SrZnOTe (Cmc2<sub>1</sub>) was studied in r2SCAN, where its volume per atom equals 23.7 Å³ per atom.